{"compound": "wurtzite aluminium nitride", "system": "vacancy–Ga defect pair (V_N–Ga_Al), charge 0, spin 1/2, about C1 symmetry, nucleus: Al with 3 N at 1.89 to 1.91 Å, 2.96 Å from the atom with the most spin", "method": "DD-PBE0 on HSE06 geometries", "remark": "rough, as it's sensitive to the k-mesh; the isotropic part lacks core polarization", "isotropic ²⁷Al hyperfine coupling a [MHz]": -27.1, "axial ²⁷Al hyperfine coupling b (A∥ = a + 2b) [MHz]": 3.61}
{"compound": "corundum (aluminum(III) oxide)", "system": "Ir interstitial defect (Ir_i), charge -2, spin 1/2, about C1 symmetry, nucleus: Al with 4 O at 1.78 to 1.92 Å and 1 Ir at 2.21 Å, 2.21 Å from the atom with the most spin", "method": "r2SCAN on HSE06 geometries", "remark": "a lower, rearranged state exists; the isotropic part lacks core polarization", "isotropic ²⁷Al hyperfine coupling a [MHz]": -13.0, "axial ²⁷Al hyperfine coupling b (A∥ = a + 2b) [MHz]": 0.75}